First-principles data

Crystal, Symmetry, Case, Functional, Remark, ΔE_f [eV]
ordered AgGa0.5Al0.5O2, "I-4, tetragonal", "neutral interstitial H, 32-atom cell, from the pure elements", HSE06 hybrid DFT, doubtful: it includes the strain energy of another functional's geometry, 0.8
ordered Ga0.375Al0.625P0.5As0.5, "R3m, rhombohedral", "neutral Al antisite on the Ga site (next to 1 As and 3 P), 48-atom cell, from the pure elements", PET-OMat-S (machine-learned potential), -, -0.4
IrNi3Y2Ge4, "P-4m2, tetragonal", "neutral Ni vacancy (4-fold site), 30-atom cell, from the pure elements", r2SCAN meta-GGA, -, 1.3
AlInMg3O6, "R3m, rhombohedral", "neutral Mg self-interstitial, 33-atom cell, from the pure elements", r2SCAN meta-GGA, -, 2.2